DFT results

Calculations on oxygen-site carbon complexed with zirconium-site gallium (C$_{O}$–Ga$_{Zr}$) in monoclinic zirconia (P2$_{1}$/c, No. 14) (charge +3, on the O site with 3 Zr at 2.05 to 2.16 Å, atom: O with 1 C at 1.28 Å and 2 Zr at 2.17 to 2.43 Å, 1.3 Å from the defect) with r2SCAN ΔSCF (remark: such values missed their lab check) yield a ΔE$_{B}$(O 1s) relative to the same site in the perfect lattice of 3.41 eV, an O 1s XPS chemical shift vs. the mean of all oxygen sites in the defect-free crystal of 3.19 eV, an O 1s initial-state CLS vs. the equivalent site in defect-free bulk of 2.79 eV and a final-state term of the O 1s CLS (referenced to the equivalent site in the defect-free bulk) of 0.62 eV. With LAK ΔSCF on r2SCAN geometries, we obtain for an O atom (neighbours Zn at 1.96 Å (which has 4 O), In at 2.12 Å (6 O), In at 2.22 Å (6 O), In at 2.32 Å (5 O); 2.15 Å from the defect) at an O vacancy (charge 0; the missing O was bonded to 3 In and 1 Zn; nearest metals In at 1.8 Å, Zn at 2.1 Å, In at 2.3 Å, In at 2.3 Å and Ga at 3.3 Å) in amorphous In-Ga-Zn oxide (In:Ga:Zn = 2:1:1) (remark: not checked against measurements; a learned potential made the glass) a ΔBE(O 1s) relative to the O mean in the defect-free film of -0.48 eV. Calculations on an O atom (of a hydroxyl; neighbours Ga at 1.91 Å (which has 4 O), Ga at 1.93 Å (4 O); H at 0.980 Å; 0.98 Å from the defect) at interstitial H (charge -1; as a hydroxyl; nearest metals Ga at 2.4 Å, Ga at 2.4 Å, Zn at 2.6 Å, Ga at 3.2 Å and Ga at 3.3 Å) in a-InGaZnO$_{4}$ (cooling rate 3 K/ps) with r2SCAN ΔSCF (remark: a learned potential made the glass; it may ionize in a larger cell; metals trap two of the electrons, and in HSE06 such forms are almost never as stable as charge +1; without the cell's charged background, about 0.2 eV higher per unit of positive charge) yield a ΔBE(O 1s) relative to the O mean in the defect-free film of 1.99 eV. Calculations on an O atom (neighbours Zn at 1.94 Å (which has 3 O), Zn at 2.03 Å (4 O), In at 2.19 Å (6 O), In at 2.28 Å (6 O); 2.77 Å from the defect) at an O vacancy holding one H (charge -1; as H on metal; the missing O was bonded to 4 Zn; nearest metals Zn at 1.8 Å, Zn at 1.8 Å, Zn at 2.0 Å, Zn at 2.1 Å and Zn at 2.9 Å) in amorphous In-Zn oxide (In:Zn = 1:2) with r2SCAN ΔSCF (remark: not checked against measurements; a learned potential made the glass; it may ionize in a larger cell; metals trap two of the electrons, and in HSE06 such forms are almost never as stable as charge +1; without the cell's charged background, about 0.2 eV higher per unit of positive charge) yield a ΔBE(O 1s) relative to the O mean in the defect-free film of 0.23 eV. With HSE06 ΔSCF on r2SCAN geometries, we obtain for Sn on Hf's site next to interstitial Cu in monoclinic HfO2 (P21/c) (charge +3, atom: O with 1 Cu at 1.83 Å, 2 Hf at 2.18 to 2.20 Å and 1 Sn at 2.29 Å, 1.8 Å from the defect) (remark: such values missed their lab check) a ΔE$_{B}$(O 1s) relative to the same site in the perfect lattice of 1.59 eV and an O 1s XPS chemical shift vs. the mean of all oxygen sites in the defect-free crystal of 1.34 eV. With HSE06 ΔSCF, we obtain for an O atom (bonded to 1 H at 0.98 Å and 1 Ge at 1.76 Å with an angle of 113°; bonded to the added H; 4.6 Å into the amorphous GeO2 from the interface) at interstitial H (charge 0; spin moment 1 μB; 3.7 Å into the amorphous GeO2 from the interface) in a stack of GeO$_{2}$/Ge(001) (remark: atoms' shifts narrowly missed their lab check; one small model of the interface; the mean of any spin-split line; the H stays a proton, with its electrons on the stack's own atoms) an O 1s CLS vs. the same atom with the defect absent of 0.60 eV. Calculations on an O atom (in C5H12AlO; bonded to C and Al, and to 2 Ta of the surface) of reacted AlMe2(OiPr) (split into C5H12AlO (on Ta) and H (on Ta)) on clean (110) surface of tantalum (coverage 0.81 per nm²) with r2SCAN ΔSCF on r2SCAN+rVV10 geometries (remark: not checked against measurements; other products may be lower) yield a core-level O 1s binding-energy shift (relative to O bonded to C and Al in gaseous AlMe2(OiPr), after adding the adsorbate-free surface's work function) of 0.28 eV, an initial-state part of the O 1s shift (relative to O bonded to C and Al in gaseous AlMe2(OiPr), after adding the adsorbate-free surface's work function) of 3.09 eV and a final-state (screening) part of the O 1s shift (relative to O bonded to C and Al in gaseous AlMe2(OiPr), after adding the adsorbate-free surface's work function) of -2.81 eV. With r2SCAN ΔSCF, we obtain for an O atom (neighbours Zn at 1.98 Å (which has 4 O), Zn at 2.00 Å (4 O), Zn at 2.16 Å (4 O), In at 2.20 Å (5 O); 1.61 Å from the defect) at an O vacancy (charge +2; the missing O was bonded to 1 In and 3 Zn; nearest metals Zn at 1.8 Å, Zn at 2.0 Å, In at 2.7 Å, Zn at 2.7 Å and In at 3.3 Å) in indium zinc oxide (amorphous, 2 In per 1 Zn) (remark: not checked against measurements; a learned potential made the glass; without the cell's charged background, about 0.2 eV higher per unit of positive charge) a ΔBE(O 1s) relative to the O mean in the defect-free film of 0.74 eV.